DFT results

We ran HSE06 on r2SCAN geometries on Te on Ge's site at the perfect screw dislocation in Ge (Fd-3m) (Burgers vector 1/2⟨110⟩, line along ⟨110⟩, core structure: glide set, reconstructed with a double period, one defect per 16.1 Å of line) (remark: the same calculation in r2SCAN missed its lab check in Si; the clean core has a lower form, which was corrected for; an electronic state is unsure) and found that its binding energy to the dislocation (positive if they attract, Fermi level 0.17 eV above the valence band) is 0.68 eV and its binding energy to the dislocation (positive if they attract, Fermi level 0.42 eV above the valence band) is 1.14 eV. When Cl on C's site at the C core of the basal 90° Shockley partial in SiC (P6<sub>3</sub>mc) (4H polytype, Burgers vector 1/3⟨1-100⟩, line along ⟨11-20⟩, glide plane (0001), core structure: glide set, with the double-period reconstruction, one defect per 12.3 Å of line) is calculated with r²SCAN (remark: this method missed its lab check in Si), the binding energy to the dislocation (positive if they attract, Fermi level at mid-gap, charge +1 at the core and +3 in the bulk) is 3.05 eV, the binding energy to the dislocation (positive if they attract, charge +2) is 2.82 eV, the binding energy to the dislocation (positive if they attract, charge +1) is 3.62 eV, the binding energy to the dislocation (positive if they attract, charge 0) is 3.93 eV and the binding energy to the dislocation (positive if they attract, charge -1) is 4.30 eV. We ran HSE06 on r2SCAN geometries on Pt on Si's site at the 90° Shockley partial in Si (Fd-3m) (Burgers vector 1/6⟨112⟩, line along ⟨110⟩, glide plane (111), core structure: glide set, with the single-period reconstruction, one defect per 15.4 Å of line) (remark: the same calculation in r2SCAN missed its lab check) and found that its binding energy to the dislocation (positive if they attract, Fermi level 0.1 eV above the valence band) is 1.41 eV and its binding energy to the dislocation (positive if they attract, Fermi level 0.98 eV above the valence band) is 1.66 eV. We ran HSE06 on r2SCAN geometries on Mg on Ga's site at the As core of the Frank partial of vacancy type in GaAs (F-43m) (b = 1/3⟨111⟩, line direction ⟨110⟩, stacking fault on (111), lowest-energy core structure found, one defect per 16.0 Å of dislocation line) (remark: the same calculation in r2SCAN missed its lab check in Si; includes the potential of a charged line, which depends on the cell) and found that its binding energy to the dislocation (positive if they attract, Fermi level 0.26 eV above the valence band) is 1.68 eV and its binding energy to the dislocation (positive if they attract, Fermi level 1.22 eV above the valence band) is 0.88 eV. When O on N's site at the threading edge (a-type) dislocation in GaN (P63mc) (Burgers vector 1/3⟨11-20⟩, line along [0001], glide plane (1-100), core structure: 8 ring, one defect per 10.4 Å of line) is calculated with r²SCAN (remark: this method missed its lab check in Si; the clean core has a lower form, which was corrected for), the binding energy to the dislocation (positive if they attract, charge +1) is 1.14 eV. We ran HSE06 on r2SCAN geometries on interstitial Cu at the Sb core of the 30° Shockley partial in GaSb (F-43m) (Burgers vector 1/6⟨112⟩, line along ⟨110⟩, glide plane (111), core structure: glide set, with its core atoms paired along the line, one defect per 17.3 Å of line) (remark: the same calculation in r2SCAN missed its lab check in Si; includes the potential of a charged line, which depends on the cell; an electronic state is unsure) and found that its binding energy to the dislocation (positive if they attract, Fermi level 0.1 eV above the valence band) is 0.26 eV and its binding energy to the dislocation (positive if they attract, Fermi level 0.65 eV above the valence band) is 1.36 eV. When Si on Sb's site at the Al core of the 30° Shockley partial in AlSb (F-43m) (Burgers vector 1/6⟨112⟩, line along ⟨110⟩, glide plane (111), core structure: glide set, with its core atoms paired along the line, one defect per 17.5 Å of line) is calculated with HSE06 on r2SCAN geometries (remark: the same calculation in r2SCAN missed its lab check in Si; only the best place tried, as it's hardly bound or is repelled; includes the potential of a charged line, which depends on the cell), the binding energy to the dislocation (positive if they attract, charge -1) is -0.06 eV. When Cu on Al's site at the Al core of the 90° Shockley partial in AlAs (F-43m) (Burgers vector 1/6⟨112⟩, line along ⟨110⟩, glide plane (111), core structure: glide set, with the double-period reconstruction, one defect per 16.1 Å of line) is calculated with r²SCAN (remark: this method missed its lab check in Si), the binding energy to the dislocation (positive if they attract, charge 0) is 1.99 eV. We ran dielectric-dependent r2SCAN hybrid on r2SCAN geometries on Mn on In's site at the P core of the perfect 60° dislocation in InP (F-43m) (Burgers vector 1/2⟨110⟩, line along ⟨110⟩, glide plane (111), core structure: glide set, with a 5/7 ring and a single period, one defect per 16.7 Å of line) (remark: the same calculation in r2SCAN missed its lab check in Si; the core shifts or is rebuilt, so it depends on the defects' spacing; includes the potential of a charged line, which depends on the cell) and found that its binding energy to the dislocation (positive if they attract, Fermi level 63% of the way up the gap, charge +2 at the core and -1 in the bulk) is 0.02 eV.